{"compound": "O6Sn2Zr", "space_group": "P-31m, No. 162", "method": "r2SCAN meta-GGA", "ε_elec from r2SCAN": 4.33}
{"compound": "γ-trizinc bis(orthophosphate)", "method": "r2SCAN meta-GGA", "calculated smallest valence-to-conduction band separation at the same k-point [eV]": 4.37}
{"compound": "LaInBiAs", "space_group": "P21/m", "system": "(100) surface", "method": "r²SCAN+rVV10", "specific surface energy [J m-2]": 0.74}
{"compound": "Ag2BiLi3NaSb", "space_group": "P-4m2, No. 115", "method": "r2SCAN meta-GGA", "magnetic moment per atom [μB/atom]": 0.00}
{"compound": "CaNd6Sc7Te14", "space_group": "R-3, No. 148", "system": "wavelength: 633, thickness: 10", "method": "r2SCAN meta-GGA", "minimum plasma frequency over polarization directions [eV]": 2.24, "intermediate-to-maximum principal plasma frequency ratio": 0.88, "spectral reflectance at 633 nm [%]": 25, "−ε1/ε2 at 633 nm": 0.06, "CIE 1976 lightness (L*)": 45, "a*": 21}
{"compound": "Ca2FeO6Ta", "space_group": "R3, No. 146", "method": "r²SCAN+U+rVV10", "maximum magnetic moment on an individual atom [Bohr magnetons]": 3.99, "net magnetization [T]": 0.00, "E(lowest non-FM order) − E(FM) [meV per magnetic atom]": -18}
{"compound": "AsGe2Te2", "space_group": "R3m, No. 160", "method": "rev-vdW-DF2", "calculated energy gap [eV]": 0.14}
{"compound": "SiTh2", "space_group": "I4/mcm, No. 140", "method": "r2SCAN meta-GGA", "average volume per atom [Å³ per atom]": 27.3}